- Nb2C(10-10) slab (space group No. 164), slab thickness = 8.1 Å: DFT-PBEsol E_vac − E_F 3.4 eV
- Ga3BiSb2Se6Te3 (space group No. 157): r2SCAN-L electronic density of states near the Fermi level (within about 0.4 eV) 0.124 states/eV per atom